According to TM, Au3CrPt4 [I4/mmm] has an enthalpy of formation of -0.03 eV/atom.
According to PET-MAD-S 1.6 (machine-learned potential), In5N4P [R3m] has an enthalpy of formation of -0.06 eV/atom.
At the PET-OMat-S (machine-learned potential) level, ordered HfSi1.25Ge0.75 [Cm] shows an enthalpy of formation of -0.50 eV/atom.
According to SG4, Y4Cu4Se3STe4 [Pm] (remark: doubtful: it includes the strain energy of another functional's geometry) has an enthalpy of formation of -1.00 eV/atom.
According to HSE06 hybrid DFT, AlCuMg2Se4 [I-42m] has an enthalpy of formation of -1.11 eV/atom.
At the MACE-MPA-0 (machine-learned potential) level, HgSe2SnTe2Zn2 [P1] shows an enthalpy of formation of -0.36 eV/atom.
According to r2SCAN meta-GGA, CdPd2 [P63/mmc] has an enthalpy of formation of -0.30 eV/atom.
According to HSE06 hybrid DFT, ordered Ru3Al2.5Ga1.5 [Pm] (remark: doubtful: it includes the strain energy of another functional's geometry) has an enthalpy of formation of -0.55 eV/atom.
At the rMS-RPBEl level, Mo4TaZr [Cmmm] (remark: doubtful: it includes the strain energy of another functional's geometry) shows an enthalpy of formation of -0.10 eV/atom.
At the MS2 level, BiGaTeO6 [P312] (remark: doubtful: it includes the strain energy of another functional's geometry) shows an enthalpy of formation of -1.44 eV/atom.
At the DFT (PBEsol) level, Hf2InOs [P4/mmm] shows an enthalpy of formation of -0.38 eV/atom.
According to r2SCAN meta-GGA, Cd2K2SrTe4 [C2/m] has an enthalpy of formation of -1.15 eV/atom.
According to r2SCAN+D3(BJ), C14H4O12 [P-1] has an enthalpy of formation of -0.22 eV/atom.
At the RPA@PBEsol level, Co2FePd [P3m1] (remark: doubtful: it includes the strain energy of another functional's geometry) shows an enthalpy of formation of 0.04 eV/atom.
At the r2SCAN meta-GGA level, Ta3Ir4Co [P4/mmm] shows an enthalpy of formation of -0.46 eV/atom.
According to r2SCAN+D3(BJ), C14H14N4O4 [P-1] has an enthalpy of formation of -0.26 eV/atom.